formula	case	method	remark	ground-state IAO charge of As [e]
Al2O3 on In0.5Ga0.5As(001) with As termination	As atom (bonded to 1 Al at 2.43 Å, 1 Ga at 2.43 Å and 1 In at 2.61 Å; 1.0 Å into the In0.5Ga0.5As from the interface) in a stack	DFT-HSE06	one small model of the interface; the alloy is an ordered stand-in	-0.43
HfO2 on InAs(001) with In termination	As atom (bonded to 4 In at 2.63 to 2.65 Å; 8.2 Å into the InAs from the interface) in a stack	DFT-HSE06	one small model of the interface	-0.26